{"formula": "BaPd₂Cu₃ intermetallic", "sg": "No. 191", "xc": "HSE06", "mean density of states in a window of roughly ±0.2 eV centred on E_F [states/eV per atom]": 0.254}